compound  space group  method  ρ_calc [g/cm^3]  signed distance to the hull of all other phases (positive above) [meV per atom]  E_coh per atom [eV/atom]
Na3TaNb2O6  P-6m2  r2SCAN  6.73  20  5.87